DFT results

## Zn₂SnGeN₄ (Pc), -2% uniaxial strain along [100]
PET-OMat-S (machine-learned potential) results
energy relative to the unstrained cell: 4.146 meV/atom
uniaxial stress, positive in tension: -5.118 GPa

## La₄LuSc₃O₁₂ (P1̄), +1% uniaxial strain along [001]
PBEsol results
energy relative to the unstrained cell: 0.651 meV/atom
uniaxial stress, positive in tension: 1.795 GPa